DFT results

A surface Pt atom (bonded to 9 Pt, and to Si of the adsorbate; 0.1 Å above the adsorbate-free surface's top heavy atom; one of 2 alike) beside reacted SiH2I2 (split into SiH (on Pt), H (on Pt) and 2 × I (on Pt)) on adsorbate-free Pt(111) (coverage 0.94 × 10¹⁴ cm⁻²) was studied in PBEsol ΔSCF on r2SCAN+rVV10 geometries (remark: its lab check passed, but had no case like this; other products may be lower), where its Pt 4f7/2 core-level binding energy (CLBE, Fermi-level reference, aligned to one measured peak) equals 71.29 eV and its platinum 4f7/2 core-electron binding energy shift (ΔCEBE) from the same level in the substrate equals 0.23 eV.